DFT results

In₅Al intermetallic [P4/mmm, tetragonal] by DFT (r2SCAN) -> bare intraband plasma frequency ħω_p 9.48 eV, minimum principal-axis bare plasma energy ħω_p,min 8.85 eV, lowest-energy plasmon 11.45 eV, plasmonic quality factor −ε_1/ε_2 at 633 nm 3.4, α_s (opaque sample) 8 %, VLT (10 nm film) 13 %
strontium palladium phosphide Sr₃Pd₂P₃ [Cmcm, orthorhombic] by DFT (r2SCAN) -> 450 nm reflectance 35 %, 550 nm reflectance 34 %, 633 nm reflectance 34 %, 650 nm reflectance 34 %
ThHTeBr [R3m] by r2SCAN+rVV10 -> occupied Te 5s band center relative to the valence band maximum -9.58 eV, Te 5p electron count per atom (filled states) 4.3, occupied Te 5p band center relative to the valence band maximum -1.05 eV, Br 4p electron count per atom (filled states) 5.2, occupied Br 4p band center relative to the valence band maximum -3.69 eV
Li₃SnSiO₇B [P2₁/m, monoclinic] by r2SCAN shifted to the HSE06 gap -> long-wavelength limit of the optical refractive index n_∞ 1.65, high-frequency relative permittivity 2.71, index of refraction at 589 nm 1.66, optical anisotropy Δn in the long-wavelength limit 0.056, birefringence at a wavelength of 589 nm 0.058, Abbe's number 61
Sc₅Pd₂Al₄ intermetallic [Pbam, orthorhombic] by DFT (r2SCAN) -> 450 nm reflectance 52 %, 550 nm reflectance 56 %, 633 nm reflectance 55 %, 650 nm reflectance 56 %
strontium manganese sulfide SrMn₂S₄ [Fdd2, orthorhombic] by r2SCAN shifted to the HSE06 gap -> long-wavelength limit of the optical refractive index n_∞ 2.77, high-frequency relative permittivity 7.68, index of refraction at 589 nm 3.00, optical anisotropy Δn in the long-wavelength limit 0.598, birefringence at a wavelength of 589 nm 1.402, absorption threshold for vertical transitions at α = 1 μm⁻¹ 1.40 eV
Eu₃As₂S₈ [R-3c, rhombohedral] by hybrid DFT (HSE06) -> calculated bandgap 1.6 eV
Sr2Ir3ZnGe4 [P-4m2] by DFT (r2SCAN) -> imaginary dielectric function ε_2 (interband only) at 0.5 eV 85, imaginary dielectric function ε_2 (interband only) at 0.75 eV 59, imaginary dielectric function ε_2 (interband only) at 1 eV 41, imaginary dielectric function ε_2 (interband only) at 1.25 eV 27, imaginary dielectric function ε_2 (interband only) at 1.5 eV 22, imaginary dielectric function ε_2 (interband only) at 2 eV 9.9